Task: estimate the r²SCAN+rVV10 result for a surface O atom (bonded to 3 Zn, and to Mo of the adsorbate; 0.1 Å above the adsorbate-free surface's top heavy atom) beside intact adsorbed MoO2Cl2 on pristine (10-10)-oriented slab of wurtzite-phase ZnO (coverage 0.75 per nm²) (remark: partly dissociated, with a bond stretched by over 18%; at best metastable, as a reacted form is lower).
Answer: distance from O to its nearest bonded Zn neighbour 2.07 angstrom, maximum O–Zn bond length 2.15 angstrom and length of the O-Mo bond to the adsorbed species 1.91 angstrom